HSE06 gives In5N2PSbAs (Cm) a cell volume per atom of 22.8 Å³/atom.

MACE-MPA-0 (machine-learned potential) gives CuBO2 (C2/m) (remark: without LO-TO splitting) an ω_max(Γ) of 1027 cm-1.

r²SCAN gives In2GaN3 (I-4m2) a minimum optical phonon frequency ω_min at the Γ point (imaginary modes negative) of 104.6 cm-1, a Tr(κ_L)/3 at room temperature of 70.75 W/m·K, a phonon thermal conductivity perpendicular to the c-axis at room temperature of 78.10 W/m·K, a κ_L,c(300 K) of 56.03 W/m·K and an average lattice thermal conductivity of the isotopically pure crystal at room temperature of 73.19 W/m·K.

GW (G0W0 from r²SCAN) predicts that hcp argon (under an applied pressure of 8 GPa) has a theoretical band gap E_g of 13.65 eV. When Ar (solid) at ambient pressure is measured, the band gap is 14.2 eV (ionization to conduction band bottom).